First-principles data

compound & space group & functional & remark & energy of mixing from InGa2Al3Sb6 and InGa2Al3P6 in the R3 structure [meV/atom] \\
\hline
Al3Ga2InP4Sb2 & P1 & vdW-DF2 & doubtful: it includes the strain energy of another functional's geometry & 48.34 \\